Simulation summary

Calculations on Si impurity in the (111) Σ7 twist grain boundary of FCC Cu (solute on the Cu site 1.0 Å away from the interface plane, boundary area of 1.16 nm² per solute atom) with r²SCAN (remark: this method missed its lab check) yield a solute binding energy relative to a substitutional site in bulk Cu, negative if bound of -0.12 eV. With r²SCAN, we obtain for Rh segregant at the N-terminated Cu(111)/TiN(111) coincidence interface (solute on the most compressed Cu site, one per 0.66 nm², 4:3 cell match, 30° rotation, TiN strain -2.4% and -2.4%) (remark: not checked against measurements; an idealized interface, with no sites tried inside the TiN) a solute binding energy relative to a substitutional site in bulk Cu, negative if bound of 0.59 eV.